First-principles data

tetragonal CoY$_{2}$MgC (P4/mmm)
functional: vdW-DF3-opt2
density of electronic states g(E) within roughly 0.4 eV on either side of the Fermi level: 0.604 states/eV per atom